the gas-phase reaction e + SiH2(C2H4) → C2H4⁺ + SiH2 + 2e was studied in ωB97M-V//ωB97X-D3(BJ) (remark: not checked against measurements), where its thermodynamic threshold energy at 0 K equals 12.12 eV.

the gas-phase dissociative electron attachment e⁻ + Sn(NH2)3 → Sn(NH2)2 + NH2⁻ was studied in r2SCAN-D4//ωB97X-D3(BJ) (remark: not checked against measurements), where its thermodynamic threshold energy at 0 K equals 0.74 eV.

Within CCSD(T)//ωB97X-D3(BJ), the electron-induced fragmentation of a free Mg(O2CH) molecule into a singly charged magnesium cation, neutral O2CH and 2 outgoing electrons (remark: not checked against measurements) is found to have a thermodynamic threshold energy at 0 K of 11.46 eV.

Within r2SCAN-D4//ωB97X-D3(BJ), the gas-phase reaction e + Co(PF3)3 → PF3⁺ + Co(PF3)2 + 2e (remark: not checked against measurements; the double hybrid and the other functionals disagree) is found to have a thermodynamic threshold energy at 0 K of 12.82 eV.